Calculated properties

cubic InCuAuCo (#216), -1.2% biaxial strain parallel to (110) | PET-OMat-S (machine-learned potential) | volume 15.0 Å³ per atom
fluorite-type In2Pt | SevenNet-0 (machine-learned potential) | lowest optical phonon frequency at Γ (imaginary shown as negative) 108.3 cm^-1
tetragonal MoV2WO10 (#81), ε_[100] = -1%, uniaxial | r2SCAN meta-GGA | largest local spin magnetic moment μ_spin 0.978 Bohr magnetons | strain energy 0.474 meV/atom | uniaxial tensile stress (negative in compression) -1.062 GPa
monoclinic ZrHfSrBaO6 (#10), under an applied pressure of 2 GPa | DFT (PBE) | calculated lowest direct band-gap energy E_dir 3.554 eV
gamma-GaSe (R3m), +1.5% biaxial strain in the (0001) plane | PBE+D3(BJ) | strain energy 3.358 meV/atom | mean in-plane stress (negative in compression) 1.555 GPa
ZrNiGe2Si2 (C2) | DFT (PBEsol) | ΔH_f -0.19 eV per atom
WMoO6 (P4cc), at 2.5 GPa | DFT (PBEsol) | a-axis lattice constant 5.148 Å | lattice constant c 7.858 Å | theoretical density 5.992 g/cm^3 | average nearest-neighbor distance 1.816 Å
alpha-SnSe (#62), ε_[100] = +0.5%, uniaxial | rev-vdW-DF2 | longest Se–neighbour distance in the first coordination sphere 2.838 Å | mean ε_trans -0.078 %